Calculated properties

Q: What does PBE+D3(BJ) give for NbWS₂Te₂ (P3m1, trigonal)?
A: The lattice parameter a is 3.393 Å, the cell length c is 12.90 Å, the density ρ is 7.697 g/cm^3, the nearest-neighbor distance averaged over all atoms is 2.547 Å, the distance from niobium to the closest atom in its first coordination shell is 2.442 Å and the distance from niobium to the furthest atom in its first coordination sphere is 2.442 Å.

Task: estimate the GGA-PBE result for TaRhCo₂ (P4/mmm, tetragonal).
Answer: lattice parameter a 3.748 Å, cell length c 3.693 Å, density ρ 12.85 g/cm^3 and nearest-neighbor distance averaged over all atoms 2.631 Å

Q: What does GGA-PBE give for TaW6 (I4/mmm) (+0.75% biaxial strain in the (001) plane)?
A: The lattice parameter a is 3.222 Å, the cell length c is 22.33 Å, the density ρ is 18.39 g/cm^3, the nearest-neighbor distance averaged over all atoms is 2.767 Å, the distance from tungsten to the closest atom in its first coordination shell is 2.758 Å and the distance from tungsten to the furthest atom in its first coordination sphere is 2.811 Å.

Q: What does r²SCAN give for Nb₂Ru₄CuAl₃ (Amm2, orthorhombic) (+0.8% biaxial strain in the (010) plane)?
A: The lattice parameter a is 3.113 Å, the b-axis lattice constant is 4.242 Å, the cell length c is 21.86 Å, the density ρ is 8.449 g/cm^3, the nearest-neighbor distance averaged over all atoms is 2.599 Å and the distance from ruthenium to the closest atom in its first coordination shell is 2.588 Å.